| compound | system | theory | remark | result |
|---|---|---|---|---|
| bare Mo(110) | reaction [C4H7O]* + MoCl5 → Cl* + [C4H7O]MoCl4* at a full inhibitor layer of butanal (bound by butanal → C4H7O* + ½ H2; 5.9 per nm²), 1.54 nm² cell | optB88-vdW//r2SCAN+rVV10 | not checked against measurements | reaction energy (from the separated reactants to the adsorbed products) 0.06 eV |
| CH3OH* decomposition to CH3O* + H* over Ru(0001) in the presence of coadsorbed ethylcyclopentadienyl (EtCp) at 1.3 nm⁻² | simulation cell of 1.59 nm² in the surface plane | r2SCAN+rVV10//rev-vdW-DF2 | not checked against measurements | reaction energy (each species adsorbed separately) -0.74 eV |